Calculated properties

[rev-vdW-DF2] MoCp(CO)2(NO) adsorbed on Mo(321) precovered with 10.8 NH per nm², surface cell area 1.67 nm² (remark: the surface itself rearranges; an adsorbed state may be short-lived; it may split as it lands): net Bader charge on the adsorbate = -1.24 e, work function change on adsorption = 0.49 eV, highest harmonic wavenumber of the adsorbate = 3159 cm-1
[rev-vdW-DF2] HCOO adsorbed on the Rh(211) surface with 1.7 preadsorbed Cp ligands per nm², surface cell area 1.78 nm² (remark: the search may have missed a lower arrangement of the layer): net Bader charge on the adsorbate = -0.58 e, work function change on adsorption = -0.02 eV, highest harmonic wavenumber of the adsorbate = 2921 cm-1